DFT results

KAuSn (P63/mmc) by r2SCAN => average volume per atom 32.4 Å^3/atom